{"formula": "cubic Sc₆SiGeC₂", "sg": "Fm-3m", "case": "(001) biaxial strain, ε = -1.6%", "xc": "DFT-LDA", "density of electronic states g(E) within roughly 0.2 eV on either side of the Fermi level [states/eV per atom]": 0.461}
{"formula": "tetragonal SrFe₂SiP", "sg": "I4mm", "case": "keeping the CaFe₂SiP lattice", "xc": "DFT (PBEsol)", "density of electronic states g(E) within roughly 0.2 eV on either side of the Fermi level [states/eV per atom]": 0.676}
{"formula": "tetragonal Ti₄GaSi", "sg": "I422", "xc": "DFT-LDA", "density of electronic states g(E) within roughly 0.2 eV on either side of the Fermi level [states/eV per atom]": 0.865}
{"formula": "tetragonal Ba₂CuZnO₄", "sg": "P4/mmm", "xc": "PBEsol+U", "density of electronic states g(E) within roughly 0.2 eV on either side of the Fermi level [states/eV per atom]": 0.088}